- low-density a-InGaZnO4 model with ρ = 5.24 g·cm⁻³, In atom (neighbours O at 2.06, 2.07, 2.17, 2.18, 2.32 and 2.42 Å; nearest metal Zn at 2.97 Å; 7.2 Å from the defect) at an O vacancy holding one H (charge 0; as H on metal; the missing O was bonded to 2 Ga and 1 Zn; nearest metals Ga at 1.7 Å, Zn at 2.0 Å, Ga at 2.3 Å, Zn at 3.0 Å and Zn at 3.4 Å): LAK on r2SCAN geometries (remark: not checked against measurements; a learned potential made the glass; it may ionize in a larger cell; the isotropic part lacks core polarization; this form is never the stable one in HSE06) isotropic hyperfine constant A_iso of ¹¹⁵In 60.8 MHz, ¹¹⁵In HFCC (smallest-magnitude principal component) 59.0 MHz, ¹¹⁵In hyperfine coupling tensor principal component (intermediate in magnitude) 59.2 MHz, largest-magnitude principal value of the ¹¹⁵In hyperfine tensor 64.2 MHz
- a-In–Ga–Zn–O with cation ratio In:Ga:Zn = 1:4:1, In atom (neighbours O at 2.08, 2.12, 2.29 and 2.33 Å; nearest metal Ga at 3.09 Å; 3.02 Å from the defect) with the most spin in its sphere at an O vacancy holding one H (charge 0; as H on metal; the missing O was bonded to 1 In and 2 Ga; nearest metals Ga at 1.7 Å, Ga at 2.1 Å, In at 3.0 Å, Ga at 3.2 Å and Ga at 3.3 Å): r²SCAN (remark: not checked against measurements; a learned potential made the glass; it may ionize in a larger cell; this method's Ga and In couplings were 30 to 70% too small in two measured radicals; the isotropic part lacks core polarization; this form is never the stable one in HSE06) isotropic hyperfine constant A_iso of ¹¹⁵In 7262 MHz, ¹¹⁵In HFCC (smallest-magnitude principal component) 7184 MHz, ¹¹⁵In hyperfine coupling tensor principal component (intermediate in magnitude) 7187 MHz, largest-magnitude principal value of the ¹¹⁵In hyperfine tensor 7415 MHz
- amorphous ternary oxide containing indium and gallium in a mole ratio of 3 to 1, In atom (neighbours O at 2.07, 2.09, 2.11, 2.13 and 2.36 Å; nearest metal In at 3.26 Å; 1.96 Å from the defect) at an O vacancy with one H 3.2 Å away (charge 0; as H on metal; the missing O was bonded to 4 In; the metals nearest to the vacant site are In at 1.9 Å, In at 2.0 Å, In at 2.4 Å, In at 3.8 Å and In at 3.8 Å): LAK on r2SCAN geometries (remark: not checked against measurements; a learned potential made the glass; it may ionize in a larger cell; the isotropic part lacks core polarization; this form is never the stable one in HSE06) isotropic hyperfine constant A_iso of ¹¹⁵In 405 MHz, ¹¹⁵In HFCC (smallest-magnitude principal component) 383 MHz, ¹¹⁵In hyperfine coupling tensor principal component (intermediate in magnitude) 387 MHz, largest-magnitude principal value of the ¹¹⁵In hyperfine tensor 445 MHz